Computed values

Q: What does scalar-relativistic r2SCAN give for an isolated neutral S–Pb atom pair (projectile: S, target: Pb at rest, energy: lab frame, scattering: classical, potential: repulsive part, state: lowest found) (remark: not checked against measurements)?
A: The nuclear stopping power per unit atomic number density at 115 eV is 120 eV Å², the nuclear stopping power per unit atomic number density at 346 eV is 222 eV Å², the nuclear stopping power per unit atomic number density at 1155 eV is 398 eV Å² and the nuclear stopping power per unit atomic number density at 3464 eV is 605 eV Å².

Task: estimate the scalar-relativistic r2SCAN result for an isolated neutral F–Mn atom pair (projectile: F, target: Mn at rest, energy: lab frame, scattering: classical, potential: repulsive part, state: lowest found) (remark: not checked against measurements).
Answer: nuclear stopping power per unit atomic number density at 135 eV 112 eV Å², nuclear stopping power per unit atomic number density at 404 eV 191 eV Å², nuclear stopping power per unit atomic number density at 1346 eV 318 eV Å² and nuclear stopping power per unit atomic number density at 4037 eV 418 eV Å²